First-principles data

formula, symmetry, case, theory, density of states within about 0.4 eV of the Fermi level [states/eV per atom]
cubic Pd₃S₄, Fd-3m, "chlorine atom occupying a sulfur lattice site, 1/32 substitution", r2SCAN, 0.444
tetragonal Al₃Rh₄Ti, P4/mmm, "neutral rhodium vacancy defect, 32-atom simulation cell", r²SCAN+rVV10, 0.376